## SSe2TeZn4 (Pm), 2/2 superlattice
optB88-vdW results
heat of formation: -0.61 eV atom⁻¹